DFT results

amorphous GeO2 network, reaction Ge-O + NH3 → Ge-NH2 + H-O of one molecule with one Ge-O bond, at one 1.76 Å bond picked as typical, with the attacked Ge bonded to O at 1.76, O at 1.76, O at 1.76 and O at 1.77 Å, and the leaving O to 2 Ge at an angle of 126° to the bond, in the product
functional: r²SCAN+rVV10
remark: a learned potential made the glass; other bonds change too
distance from the attacked Ge to the leaving O: 4.19 Å
distance from the attacked Ge to the molecule's N: 1.92 Å
distance from the molecule's N to the transferred H: 3.40 Å
distance from the leaving O to the transferred H: 0.97 Å